Formula & Case & Theory & Remark & Result \\
\hline
amorphous InZnO_x (In/Zn = 1/2) & O atom (bonded to 1 In and 3 Zn; 3.63 Å from the defect) at an O vacancy (charge +2; the missing O was bonded to 2 In and 2 Zn; nearest metals In at 2.2 Å, Zn at 2.3 Å, Zn at 2.4 Å, In at 2.6 Å and Zn at 3.4 Å) & r2SCAN & such values missed their lab check; a learned potential made the glass; includes a lasting rearrangement of the glass & ¹⁷O QCC (C_Q) 2.83 MHz; η$_Q$ 0.18 \\
an O vacancy near the interface of amorphous HfO2 on amorphous InGa3Zn2O8 & 1.4 Å into the amorphous InGa3Zn2O8 from interface 1, at a site bonded to 2 Ga + 1 Hf & HSE06 & one site in one model; one charge is only metastable; includes a wider rearrangement of the stack; not converged with the cell's size; a lower structure may be missing; this method missed its lab check; includes rebonding & vertical trap level E$_T$ − E$_V$(a-InGa$_3$Zn$_2$O$_8$) for charge +1 → +2 1.47 eV; reorganization energy in the final charge state, q = +1 → +2 2.75 eV; configuration coordinate displacement ΔQ for the +2/+1 transition 30.2 amu^½ Å \\